Computed values

| crystal | space group | system | functional | result |
|---|---|---|---|---|
| rhombohedral SrSnSe₂ | No. 166 | - | LDA | electron effective mass 0.20 electron masses |
| TaMo3C4 | Pm-3m | - | r2SCAN | bulk modulus 344 GPa |
| rhombohedral CdZnSn₂O₆ | No. 146 | uniaxial [112̄0] strain of -1% | PBEsol | theoretical smallest direct gap 1.317 eV |
| monoclinic MgZn₂O₃ | No. 8 | +1.5% biaxial strain parallel to (001) | LDA | energy relative to the unstrained cell 2.541 meV/atom; mean in-plane stress, positive in tension 2.710 GPa |